DFT results

Q: What does HSE give for Sc on Hf's site next to Zr on Hf's site in monoclinic HfO2 [P21/c] (charge +1, spin 1, about C1 symmetry, nucleus: Sc with 7 O at 2.11 to 2.21 Å, part of the defect, 2.16 Å from the atom with the most spin) (remark: transition-metal guests' couplings missed their lab check)?
A: The smallest-magnitude principal value of the ⁴⁵Sc hyperfine tensor is -11.0 MHz, the principal ⁴⁵Sc hyperfine coupling constant (second largest in magnitude) is -12.1 MHz, the largest-magnitude principal ⁴⁵Sc HFCC is -12.8 MHz and the core-polarisation contribution to A_iso(⁴⁵Sc) is 1.14 MHz.